With r2SCAN-D4//ωB97X-D3(BJ), we obtain for the gas-phase oxidative addition Rh(Me-amd)(CO) + H2O → RhH(Me-amd)(OH)(CO) (Me-amd: N,N'-dimethylacetamidinate) (remark: the same calculation in ωB97M-V missed its lab check on activation energies) a ΔH‡ (298 K, singlet path, vs. separated reactants) of -19.5 kJ/mol. Calculations on the gas-phase reaction cyclo[C(CH2CH3)CH2CH2CH2CH2CH] → cyclo[C(CH2CH3)CH2CH2CH2CHCH] + H with PBE0-D3(BJ) (remark: not checked against measurements) yield a heat of reaction, ΔH, at 298 K of 329.0 kJ/mol and an entropy of reaction at 298 K and 1 bar of 122 J/(mol K). Calculations on the gas-phase dissociative ionization e⁻ + Si(OH)2(OEt)2 → Si(OH)2(OEt)⁺ + OEt + 2 e⁻ with r2SCAN-D4//ωB97X-D3(BJ) (remark: not checked against measurements; a structure keeps a stray imaginary mode) yield a thermochemical threshold at 0 K of 11.42 eV. Calculations on a metal with a share of the trapped electrons at interstitial H (charge -1; with two electrons trapped on metals) in amorphous In-Ga-Zn oxide (In:Ga:Zn = 2:1:1) with HSE06 on r2SCAN geometries (remark: such values missed their lab check; a learned potential made the glass; some sites may ionize in a larger cell; some sites aren't minima in HSE06; most sites include a lasting rearrangement of the glass; most sites are probably less stable than at charge +1) yield a magnitude of the ⁷¹Ga quadrupole coupling constant C_Q, averaged over 5 sites where the metal is Ga of 20.8 MHz, a minimum absolute ⁷¹Ga quadrupolar coupling constant C_Q among 5 sites where that atom is Ga of 14.8 MHz, a maximum absolute ⁷¹Ga quadrupolar coupling constant C_Q among 5 sites where that atom is Ga of 36.4 MHz and a standard deviation (1σ) of the magnitude of the ⁷¹Ga quadrupolar coupling constant C_Q over 5 sites where that atom is Ga of 8.9 MHz.